{"formula": "Co4Zn3", "sg": "I4/mmm, #139", "xc": "r2SCAN", "partial DOS of Co 3d states at EF per eV and Co atom": 0.63, "partial DOS of Zn 3d states at EF per eV and Zn atom": 0.010}